[r²SCAN+rVV10] initially bare Si0.5Ge0.5(100), with buckled dimers (p(2×2)), after adsorbing 13.1 Br per nm², lateral cell area of 1.23 nm² (remark: a rebuilt layer, which a real surface needn't reach; from a provisional projection; one random arrangement of the alloy): mean ICOHP of the intact back bonds to Ge, Si before the modification (lifted surface Si bonded to 1 Br of the added atoms) = -5.42 eV, mean ICOHP of the intact back bonds to Ge, Si after the modification (lifted surface Si bonded to 1 Br of the added atoms) = -5.04 eV